Simulation summary

compound	symmetry	case	method	remark	ω_max(Γ) [cm^-1]
Sn2Ge2STe3	R3m	+3% biaxial strain in the (0001) plane	PBEsol	without LO-TO splitting	190
Ca4YScS6	C2/m	on the lattice of Ca4YScSe6	MACE-MPA-0 (machine-learned potential)	without LO-TO splitting	225
barium metaniobate (BaNb2O6)	C2/m	ε = -2.4% along [001], all other strain components zero	HISS+SOC	without LO-TO splitting	910
Hf3MgC	Pm-3m	-	LDA	without LO-TO splitting	622
Cd4Zn2SeTe5	P3m1	+1.5% equibiaxial strain in (0001)	CHGNet 0.3.0 (machine-learned potential)	without LO-TO splitting	147
GaCsAsH	P3m1	-	PBEsol	without LO-TO splitting	1618
ZnMgSSe	P4/mmm	-	r2SCAN	without LO-TO splitting	259
WC-type NbN	P-6m2	-1% uniaxial strain along [11-20]	AM05	without LO-TO splitting	551
CuPtPd2	P4/mmm	constrained to the Pd2PtAu lattice	HSE06	without LO-TO splitting	179
GaSeF	C2/m	-	SevenNet-l3i5+D3(BJ) (machine-learned potential)	without LO-TO splitting	460
B2NP	P-4m2	-3% equibiaxial strain in (110)	PBEsol	without LO-TO splitting	1013
RuNbZrC	P6_3mc	-	PBEsol	without LO-TO splitting	596
Ag8TaSc	P4/m	-	r2SCAN	without LO-TO splitting	215
ScCuSi	P63/mmc	-0.8% biaxial strain in the (0001) plane	HSE06	without LO-TO splitting	362
AlTaO4	F-43m	on the lattice of GaTaO4	PBEsol	without LO-TO splitting	972
potassium hexafluorotantalate (KTaF6)	P4_2/mcm	constrained to the AgTaF6 lattice	PBEsol	without LO-TO splitting	714
Ag2HOCl	P4mm	-	r²SCAN+D3(BJ)	without LO-TO splitting	3727
Fe4Eu3LaC4	I4mm	-	MACE-MPA-0 (machine-learned potential)	doubtful: it relaxed to a cell whose proportions differ from the given one's by over 8%; without LO-TO splitting	426
SbTe	I4/mmm	-	rVV10	without LO-TO splitting	130
Mo2SSe2Te	Pm	+2% (001) biaxial strain, out-of-plane dimension fixed	HSE06+D3	without LO-TO splitting	411
Al4Ta2Ti	I4/mmm	-	HSE06	without LO-TO splitting	450
TaZr2C2N	I4/mmm	-	PBEsol	without LO-TO splitting	580
Ga5P4Sb	I-4m2	-	r2SCAN	without LO-TO splitting	374
magnesium peroxide (MgO2)	Pa-3	ε_[001] = +3%, uniaxial	HSE06	without LO-TO splitting	973